DFT (PBEsol) run on luzonite Cu₃AsS₄ finished: DOS within ~0.2 eV of E_F = 0.166 states/eV per atom